Computed values

* alpha-cristobalite SiO2 (101) surface carrying 4.9 × 10¹⁴ single silanols/cm², band of the skeletal bend at N bonded to two C and Hf (mixed with the Hf-N stretch of N bonded to two C and Hf; one mode per cell) at the reacting site after the step Hf-O-H* + Hf(NMe2)4 → Hf-O-Hf(NMe2)3* + HNMe2 (earlier: HfCl4 binds at O-H and loses Cl as HCl, then H2O replaces the grafted group's Cl with OH, releasing HCl (three times)), supercell cross-section 1.6 nm²: r2SCAN+rVV10 (remark: not checked against measurements; the product may have lower forms) I_IR per cell (E ⊥ surface) 2.1 km/mol
* bare monoclinic HfO2(-111), band of the symmetric Hf-F stretch of F bonded to two Hf (mixed with the Hf-F stretch of F bonded to Hf and Mo; one mode per cell) at the reacting site after the step MoF6 → MoF5* + F*, 1.3 nm² cell: rev-vdW-DF2 (remark: not checked against measurements; other bonds also changed, which the equation doesn't show; the product may have lower forms; less sure, as it couples to atoms that were held) I_IR per cell (E ⊥ surface) 6.0 km/mol